compound  system  theory  remark  number of broken back bonds per cell
GaN(10-10) whose top Ga and N atoms carry one OH and one H respectively, after adsorbing 8.1 HF per nm²  0.99 nm² slab cell  r²SCAN+rVV10  a rebuilt layer, which a real surface needn't reach  6